Simulation summary

Crystal & Space group & Case & Theory & Remark & Result & lab value \\
\hline
W(110) (bare) against a-Si3N4 terminated by NH2 at 4.3 per nm² and NH at 4.3 per nm² & - & initial uptake of bis(diethylamino)silane with no inhibitor, precursor at 10 Pa & transition-state theory on optB88-vdW//r2SCAN+rVV10 (no better than guessing on published processes) & r2SCAN+rVV10 missed its lab check on sticking probabilities; first steps on ideal surfaces, not a film's selectivity; one patch of a glass that a learned potential made; the slab has a lower form; this approach missed its lab check on selectivity; uptake on W(110) may be too high & log10 of the uptake rate on W(110) over that on Si3N4 (150 °C) 11.4; log10 of the uptake rate on W(110) over that on Si3N4 (250 °C) 10.7; log10 of the uptake rate on W(110) over that on Si3N4 (350 °C) 10.1 & - \\
Si(100)(2×1) with two H atoms per dimer (one on each Si) & - & etch step (*Si)2(*SiH)SiF + HF(g) → (*Si)(*SiH)SiF2 + *SiH (HF breaking the Si-Si back bond; biaxially strained by -2%), 1.14 nm² cell & r2SCAN+rVV10 & its k-points omit Γ, so the gap may be too wide & highest occupied level of the slab (before the step, relative to vacuum) -5.24 eV; lowest unoccupied level of the slab (before the step, relative to vacuum) -3.62 eV & - \\
cubic molybdenum (Mo) & Im-3m, cubic & in shear on (110) along [001], other stresses relaxed & PBEsol & not checked against measurements & engineering shear strain at the peak stress 31.5 % & - \\
gas-phase reaction GaH2I → GaH + HI & - & - & PBE0-D3(BJ) & not checked against measurements & reaction enthalpy at 298 K 198.9 kJ/mol; reaction entropy at 298 K and 1 bar 122 J/(mol K) & - \\
BHF2 on the (211) surface of iridium & - & - & rev-vdW-DF2 & some starts fell apart, so it may be short-lived & longest F-B bond length within the adsorbate 1.33 Å; B-H bond length within the adsorbate 1.20 Å & - \\
unsupported 6-cation-layer Hf0.5Zr0.5O2 (010) slab cleaved from the monoclinic P21/c phase & - & Hf and Zr in alternate planes, with 2 × (O replaced by NH) on each face per 27 Å² cell & r2SCAN+rVV10 & not checked against measurements & spacing between cation layers 1 and 2 (counted from the surface, mean of both faces) 2.276 Å; spacing between cation layers 2 and 3 (counted from the surface, mean of both faces) 2.643 Å; spacing between cation layers 3 and 4 (counted from the surface, mean of both faces) 2.588 Å & - \\
AlN(0001) with three NH2 and one NH3 per four surface Al atoms & - & reaction N-H* + MoCl5 → N-MoCl4* + HCl, 1.00 nm² cell & rev-vdW-DF2//r2SCAN+rVV10 & r2SCAN+rVV10 missed its lab check on barriers; a lower path may exist; a proton moves first, over the path's highest saddle; includes a surface proton's move; other bonds change too; the polar slab has an unscreened field & activation barrier (from the adsorbed state) 0.62 eV & - \\
zircon-type ZrSiO4 & - & complex of an interstitial H atom and a Zr vacancy, in its lowest form at each charge & HSE06 & not checked against measurements & change in formation energy at a hydrostatic volume change of -1.5% (charge -1, Fermi level at the valence band top) 81 meV; change in formation energy at a hydrostatic volume change of +1.5% (charge -1, Fermi level at the valence band top) -134 meV; change in formation energy at -2% biaxial strain in the (001) plane (charge -1, Fermi level at the valence band top) -86 meV; change in formation energy at +2% biaxial strain in the (001) plane (charge -1, Fermi level at the valence band top) -214 meV; change in formation energy at -1% strain under uniaxial stress along [100] in the most favourable orientation (charge -1, Fermi level at the valence band top) -60 meV; change in formation energy at +1% strain under uniaxial stress along [100] in the most favourable orientation (charge -1, Fermi level at the valence band top) -91 meV & - \\
polar orthorhombic (Pca21) HfO2 with Ti on 12.5% of the cation sites & - & (111) film at 0% biaxial strain, one quasi-random Hf28Ti4O64 cell, single domain, axis 1 the long one and 3 along the polarization as counted from fluorite & r2SCAN+rVV10 & not checked against measurements & elastic constant C44 93 GPa; elastic constant C55 87 GPa; elastic constant C66 134 GPa & - \\
organosilicate glass (SiCOH) with 25% of its bridges as Si-CH2-Si (Si32C16O48H32 model) & - & one CO2 molecule & rev-vdW-DF2 on r2SCAN+rVV10 geometries & not checked against measurements; the glass is a bond-switching model; in some cells a lower path may be missing & barrier to permeation (highest point of the easiest path through the glass, relative to the free gas, median over 5 cells) 0.57 eV; barrier to diffusion (highest point of the easiest path through the glass, relative to the lowest site, median over 5 cells) 0.93 eV & - \\
HfO2(001) (monoclinic, fluorinated, bridging F: 7.6 nm⁻²) & - & - & PBEsol ΔSCF on r2SCAN+rVV10 geometries & its lab check passed, but had no case like this; one of several forms of this termination; the surface is metastable, as it has a lower form; its calibration, in a metal, may not carry over & core-level Hf 4f7/2 binding energy (interior line, about 5 Å deep, from the vacuum level, calibrated to one measured line) 22.15 eV & - \\
Al & Fm-3m & randomly placed interstitial B atoms, 5.8 per 100 lattice sites, atoms at rest, averaged over directions & PBEsol + Kubo-Greenwood & not checked against measurements & residual resistivity 14.1 μΩ cm; residual resistivity per defect concentration 2.4 μΩ cm per % of sites & - \\
B3 aluminum antimonide & - & C dopant on a Sb site, in the growth that favours it most, with chemical potentials relative to the elements of 0 eV for C and -0.09 eV for Sb & r2SCAN+rVV10 with HSE06 band edges & the defect may not keep this charge in a larger cell; not checked against measurements & formation energy with Fermi level at valence band top (charge -2) 4.57 eV & - \\
In-Ga-Zn oxide (amorphous, 4:2:3 metal atomic ratio) & - & O atom (neighbours Zn at 1.89 Å (which has 4 O), Zn at 2.00 Å (4 O), In at 2.11 Å (4 O), In at 2.35 Å (6 O); 3.77 Å from the defect) at an O vacancy holding one H (charge 0; as H on metal; the missing O was bonded to 2 In and 1 Zn; nearest metals In at 1.8 Å, Zn at 2.0 Å, In at 2.2 Å, In at 3.5 Å and Ga at 3.5 Å) & LAK on r2SCAN geometries & a learned potential made the glass; it may ionize in a larger cell; this form is never the stable one in HSE06 & net s spin on the atom (in its PAW sphere) 0.007 electrons; net p spin on the atom (in its PAW sphere) 0.064 electrons & - \\
the aqueous cleavage of the Si-C bond of Si(OSiH3)(OH)2-CH3 (a cluster model of a low-k organosilicate) by acid hydrolysis with H3O⁺ & - & 3 further explicit waters, etchant at 1 mol/L, dissociative path & DLPNO-CCSD(T)/CBS//B3LYP-D4 plus ωB97M-V/SMD solvation & this method missed its lab check; probably too high, as the hydronium must stay beside the bond & Gibbs energy of the reactant complex relative to the separated reactants (25 °C) 33.4 kJ/mol; Gibbs energy of the first transition state relative to the separated reactants (Si-C breaks and H transfer, 25 °C) 185.1 kJ/mol; Gibbs energy of the intermediate relative to the separated reactants (with the bond broken and nothing in its place, 25 °C) 162.7 kJ/mol; Gibbs energy of the product complex relative to the separated reactants (25 °C) -42.9 kJ/mol & - \\
gaseous MgCl(OiPr) & - & name: chloro(isopropoxo)magnesium & PBE0-D3(BJ)//ωB97X-D3(BJ) & not checked against measurements & vertical ionization energy 9.43 eV; adiabatic ionization energy 8.95 eV; vertical electron affinity 0.30 eV; adiabatic electron affinity 0.86 eV; anion vertical detachment energy 1.71 eV & - \\
gaseous NiCl2(SMe2) & - & name: dichloro(dimethyl sulfide)nickel & r2SCAN-D4//ωB97X-D3(BJ) & the singlet is spin-contaminated, so the true gap may differ much & electronic energy of the singlet relative to the triplet 0.35 eV & - \\
cubic ordered Mg0.5Zn0.5Ag & Fm-3m, cubic & - & HSE06 & not checked against measurements & product ρλ of resistivity and mean free path (constant mean free path) 8.77 ×10⁻¹⁶ Ω m² & - \\
threefold-coordinated Ge atom bonded to two Ge and one O, close to the GeO2/Ge(001) interface & - & 0.9 Å into the Ge from interface 1, total charge 0, reaction: Ge-H + HF → Ge-F + H2 & r2SCAN + transition-state theory with a kT/h prefactor & one path at one site in one model; not checked against measurements & log10 of the zero-point-corrected forward rate per second (at 125 °C) -5.9; log10 of the zero-point-corrected forward rate per second (at 400 °C) 2.0; log10 of the zero-point-corrected reverse rate per second (at 125 °C) -8.3; log10 of the zero-point-corrected reverse rate per second (at 400 °C) 0.6 & - \\
NiSi2 & Fm-3m & free-standing 0.63 nm diameter [110] nanowire, 9 atoms per repeat, as Ni3Si6, 300 K, current along the wire & r2SCAN & not checked against measurements & ballistic conductance (Fermi level shifted by -0.2 eV) 5.01 G₀; ballistic conductance (Fermi level shifted by -0.1 eV) 4.96 G₀; ballistic conductance (Fermi level shifted by +0.1 eV) 4.16 G₀; ballistic conductance (Fermi level shifted by +0.2 eV) 4.50 G₀ & - \\
β-Si3N4(0001) with 6.0 OH and 6.0 NH per nm², carrying the product of O-H* + Ru(tmm)(CO)3 → O-Ru(CO)3(tmm·H)* & - & reaction Ru(CO)3(tmm·H)* + H2 → Ru(CO)2(tmm·H)(H2)* + CO, 1.50 nm² cell, gas at 10 Pa & transition-state theory on r2SCAN+rVV10 & not checked against measurements; a lower path may exist; the ligand could probably leave far faster unaided; the slab has a lower form & log10 of the net rate per site in s⁻¹, ignoring competing reactions (150 °C) -8.2; log10 of the net rate per site in s⁻¹, ignoring competing reactions (250 °C) -5.5; log10 of the net rate per site in s⁻¹, ignoring competing reactions (350 °C) -3.7; log10 of the net rate per site in s⁻¹, ignoring competing reactions (450 °C) -2.4 & - \\
rutile-phase TiO2 & - & (101) film at -2% biaxial strain, space group P21/c, the ideal rutile cell's axes, single domain at 0 K and fixed strain & LDA & the same calculation in r2SCAN+rVV10 missed its lab check; functionals disagree over twofold along one direction; undoped rutile TiO2 comes out much too soft & lowest principal static permittivity 134; middle principal static permittivity 139; highest principal static permittivity 243 & - \\
a vacancy of S beside a vacancy of S in the same plane in free-standing monolayer GaS & - & - & r2SCAN+rVV10 with spin–orbit coupling & such values missed their lab check & transition level above valence band (+2/+1) -0.30 eV; transition level below conduction band (+2/+1) 3.10 eV; transition level relative to the vacuum level (+2/+1) -6.79 eV; transition level above valence band (+1/0) 0.31 eV; transition level below conduction band (+1/0) 2.49 eV; transition level relative to the vacuum level (+1/0) -6.18 eV & - \\
α-cristobalite SiO2(101) with 4.9 single silanols per nm² & - & C atom (in C12H31MoN4; bonded to N and 3 C; C-N 1.48 Å, C-C 1.52 to 1.53 Å) of the adsorbed product of the step O-H* + Mo(NtBu)2(NMe2)2 → O-Mo(NtBu)(NHtBu)(NMe2)2*, coverage 0.61 per nm² & r2SCAN ΔSCF on r2SCAN+rVV10 geometries & not checked against measurements; the product may have lower forms & core-level C 1s binding-energy shift (relative to C bonded to N and 3 C in gaseous Mo(NtBu)2(NMe2)2) 0.11 eV; initial-state part of the C 1s shift (relative to C bonded to N and 3 C in gaseous Mo(NtBu)2(NMe2)2) 0.60 eV; final-state (screening) part of the C 1s shift (relative to C bonded to N and 3 C in gaseous Mo(NtBu)2(NMe2)2) -0.49 eV & - \\
monoclinic zirconia & P2_1/c, monoclinic & complex of an O vacancy and a Ge dopant on a Zr site, charge 0, on the O site with 3 Zr at 2.05 to 2.16 Å, atom: Zr with 6 O at 2.02 to 2.17 Å, 2.2 Å from the defect & r2SCAN & - & Bader charge of Zr (ground state) 2.63 e; change in the Bader charge of Zr (from the perfect crystal) -0.04 e & - \\
O vacancy in an W(110)-electrode stack of amorphous HfO2 holding 6.2 more O per nm² & - & 7.9 Å from the electrode's outer plane at interface 1, in the amorphous HfO2, at a site bonded to 3 Hf, 8.8×10¹³ per cm² & HSE06 & one site in one model; only metastable here & charge state at the electrode's Fermi level 1 e; number of Bader electrons that the electrode gains from the defect 0.34; shortest distance across the vacancy, Hf-Hf 3.23 Å & - \\
interstitial H in amorphous In-Zn oxide (In:Zn = 1:3) & - & charge -1, with H bonded to Zn at 1.77 Å, Zn at 1.90 Å, In at 2.10 Å, and 2.50 Å from the nearest O & r2SCAN & a learned potential made the glass; this method's wavenumbers just missed their lab check & highest harmonic wavenumber of H 1165 cm-1; Bader charge of H -0.45 e & - \\
bcc vanadium & - & - & PBEsol & not checked against measurements; the phonons aren't converged & electron-phonon coupling constant λ 1.53; transport electron-phonon coupling constant λ_tr 1.47; logarithmic average phonon energy ω_log 16.8 meV & electron–phonon coupling constant 0.6 (bcc) \\
AuBr → Au + Br (gas phase) & - & - & B2GP-PLYP-D3(BJ)//ωB97X-D3(BJ) & not checked against measurements; includes a large, rough spin-orbit shift & bond dissociation energy at 0 K 2.55 eV & - \\
diamond-cubic germanium & - & Se at a substitutional site, charge +1, 1 unpaired electron, no free-carrier scattering, 1e20 defects/cm³ & r2SCAN + T-matrix and Boltzmann transport & this method missed its lab check on dopants that give free carriers; leaves out scattering by the defect's spin or reorientation; sensitive to a small gap between the defect's levels & lattice thermal conductivity at 200 K 50.4 W/(m K); lattice thermal conductivity at 400 K 29.1 W/(m K); lattice thermal conductivity at 600 K 20.6 W/(m K) & - \\
bond cleavage in BH3* to yield BH2* and H* on Ru(0001) with an acetylacetonate adlayer of 2.5 ligands nm⁻² & - & 1.59 nm² cell, acac: acetylacetonate & r2SCAN+rVV10//rev-vdW-DF2 & the same calculation in rev-vdW-DF2 missed its lab check on clean surfaces' barriers; the top lies below the separated reactants or products & activation barrier from the adsorbed reactant 0.44 eV; reverse activation barrier from the separately adsorbed products -0.08 eV & - \\
the gas-phase dissociation InMe2 → InMe + CH3 & - & - & CCSD(T)//ωB97X-D3(BJ) & not checked against measurements & bond dissociation energy at 0 K 1.02 eV & - \\